Task: estimate the TPSS result for MoTa₄HfSi₄ (P4/m).
Answer: density of states within about 0.2 eV of the Fermi level 0.590 states/eV per atom

Q: What does DFT-PBEsol give for Ir3Fe (Cmcm) (-1% biaxial strain in the (001) plane)?
A: The lattice constant a is 5.326 Å, the lattice constant b is 9.204 Å, the lattice constant c is 4.305 Å, the density is 19.91 g/cm³, the mean distance to the nearest neighbour is 2.618 Å and the shortest distance from Ir to its first shell of neighbours is 2.614 Å.
Experimentally, unstrained Ir3Fe (chengdeite, Pm-3m) has a density of 19.3 g/cm³ (X-ray density).

Q: What does optB88-vdW give for C₆H₁₈BGaO (P2₁/c) (remark: doubtful: the cell isn't fully relaxed)?
A: The calculated smallest direct gap is 5.608 eV.

Q: What does DFT-PBEsol give for cubic CaSiO3 perovskite (Pm-3m) (at 9 GPa)?
A: The electron effective mass is 0.41 m_e.

Q: What does PBEsol+D3 give for CdMgTe₂ (Amm2) (+3% uniaxial strain along [010])?
A: The calculated band gap is 1.27 eV.

Q: What does r²SCAN-L give for CaCrO2 (P4/mmm) (remark: not the ground state)?
A: The density of states within about 0.2 eV of the Fermi level is 0.521 states/eV per atom, the mean Fermi velocity is 2.513 10⁵ m/s, the spin polarisation near the Fermi level is 74.96 % and the largest spin moment on one atom is 2.707 μB.

Q: What does hybrid DFT (HSE06) give for CuPd (R3̄m) (at 9 GPa)?
A: The density of states within about 0.2 eV of the Fermi level is 0.290 states/eV per atom and the mean Fermi velocity is 10.31 10⁵ m/s.

Task: estimate the DFT (r2SCAN) result for Al₃Au₂PtZr₂Hf (Amm2) (-3% biaxial strain in the (001) plane).
Answer: reflectance at 589 nm 51.88 %, refractive index at 589 nm 3.564, extinction coefficient at 589 nm 2.966, refractive index at 193 nm 1.943 and extinction coefficient at 193 nm 2.115

Q: What does PET-OMat-S (machine-learned potential) give for Zn₄Pt₄MgLi₃ (Cm)?
A: The lowest optical phonon at the zone centre (negative if imaginary) is 61.89 cm⁻¹.

Task: estimate the DFT (r2SCAN) result for Pb4SnS3Se2 (I4/mmm) (-1% uniaxial strain along [110]).
Answer: volume 27.2 Å³/atom

Task: estimate the MS1 result for BiRb₃As₆Se₁₂ (P3̄).
Answer: hole mass (harmonic mean over directions) 2.517 m_e

Q: What does DFT (LDA) give for FeMnSe₂ (P4̄m2)?
A: The density of states within about 0.2 eV of the Fermi level is 0.867 states/eV per atom, the mean Fermi velocity is 2.157 10⁵ m/s, the spin polarisation near the Fermi level is -30.36 % and the largest spin moment on one atom is 1.190 μB.

Q: What does DFT (r2SCAN) give for Mg2RhCuO6 (R3) (+2% uniaxial strain along [11-20]) (remark: doubtful: the average over energy may be far from the value at the Fermi level itself, and can even change the other way)?
A: The density of states within about 0.2 eV of the Fermi level is 0.561 states/eV per atom.

Task: estimate the hybrid DFT (HSE06) result for SbB₄N₅ (I4̄).
Answer: calculated band gap 0.82 eV

Task: estimate the DFT-PBEsol result for Ni2Au3CuSn6 (P-31m) (P-31m order with 67% unlike pairs).
Answer: density of states within about 0.4 eV of the Fermi level 0.396 states/eV per atom

Task: estimate the DFT (r2SCAN) result for InAsO₄ (indium orthoarsenate) (C222₁).
Answer: bulk modulus 19 GPa

Task: estimate the DFT-PBEsol result for Y₃C₂ (R3̄m) (remark: without LO-TO splitting).
Answer: highest zone-center phonon 524 cm-1

Q: What does DFT (r2SCAN) give for TaTi3Co12 (Immm) (at 3 GPa) (remark: doubtful)?
A: The lattice constant a is 4.965 Å, the lattice constant b is 7.628 Å, the lattice constant c is 9.936 Å, the density is 9.107 g/cm³, the mean distance to the nearest neighbour is 2.469 Å and the shortest distance from Ti to its first shell of neighbours is 2.461 Å.

Task: estimate the DFT (r2SCAN) result for indium monoantimonide-I.
Answer: Vickers hardness (empirical estimate) 3.390 GPa, longitudinal speed of sound in a polycrystal 3.628 km/s, transverse speed of sound in a polycrystal 2.008 km/s and elastic Debye temperature 203.1 K
Experimentally, it has a Vickers hardness of 2.2 GPa (sphalerite, 50 g load), a longitudinal speed of sound of 3.8 km/s, a transverse speed of sound of 1.91 km/s (293 K) and a Debye temperature of 202 K.

Q: What does PET-OMat-S (machine-learned potential) give for VPd5 (Cmmm) (-0.8% biaxial strain in the (100) plane)?
A: The energy relative to the unstrained cell is 1.230 meV/atom and the mean in-plane stress, positive in tension is -1.689 GPa.

Task: estimate the hybrid DFT (HSE06) result for Rb2KAs (P63/mmc) (-0.5% biaxial strain in the (0001) plane).
Answer: lattice constant a 5.877 Å, lattice constant c 10.92 Å, density 2.897 g/cm³, mean distance to the nearest neighbour 3.512 Å, shortest distance from Rb to its first shell of neighbours 3.632 Å and longest distance from Rb to its first shell of neighbours 3.854 Å

Task: estimate the MACE-MPA-0 (machine-learned potential) result for NaCl-type neptunium mononitride.
Answer: longitudinal speed of sound in a polycrystal 4.434 km/s, transverse speed of sound in a polycrystal 2.357 km/s and elastic Debye temperature 322.3 K

Task: estimate the DFT (r2SCAN) result for Hg₃Mg₃Se₄Te₂ (P3m1) (at 2 GPa).
Answer: lattice constant a 4.349 Å, lattice constant c 21.14 Å, density 5.974 g/cm³, mean distance to the nearest neighbour 2.614 Å, shortest distance from Mg to its first shell of neighbours 2.539 Å and longest distance from Mg to its first shell of neighbours 2.762 Å

Q: What does r²SCAN-L give for CsCl-type cadmium monoxide (at 3 GPa)?
A: The calculated band gap is 0.00 eV.
When CdO (Fm-3m) at ambient pressure is measured, the optical gap is 2.3 eV.

Q: What does rev-vdW-DF2 give for AsS₂ (P4₂nm)?
A: The volume is 27.4 Å³/atom.

Task: estimate the r²SCAN+D3(BJ) result for C3H9ISn (P21/m).
Answer: formation energy -0.21 eV/atom

Task: estimate the DFT (LDA) result for Ni2CuTe6 (C2/m) (remark: doubtful: it includes the strain energy of another functional's geometry).
Answer: formation energy -0.11 eV/atom

Q: What does DFT (LDA) give for Pt4NiCd (P4/mmm)?
A: The density of states within about 0.2 eV of the Fermi level is 1.015 states/eV per atom, the shear modulus (Hill average) is 79.44 GPa, the Young's modulus (Hill average) is 215.6 GPa, the elastic constant C11 is 380.2 GPa, the elastic constant C12 is 164.2 GPa and the elastic constant C13 is 213.9 GPa.

Q: What does SG4 give for SnAg₃Pt₄ (I4/mmm) (+2.4% biaxial strain in the (110) plane)?
A: The energy relative to the unstrained cell is 15.22 meV/atom and the mean in-plane stress, positive in tension is 6.210 GPa.

Task: estimate the DFT (r2SCAN) result for Sn₃Si₂ (R3̄m) (+2% biaxial strain in the (0001) plane, other dimensions held).
Answer: density of states within about 0.2 eV of the Fermi level 0.029 states/eV per atom, energy relative to the unstrained cell 9.658 meV/atom and mean in-plane stress, positive in tension 2.593 GPa

Q: What does optB86b-vdW give for C₆H₅I₂N (P2₁2₁2₁) (+2% biaxial strain in the (010) plane)?
A: The calculated band gap is 2.73 eV.

Task: estimate the GW (G0W0@r²SCAN) result for TlVF8 (Amm2).
Answer: calculated smallest direct gap 4.910 eV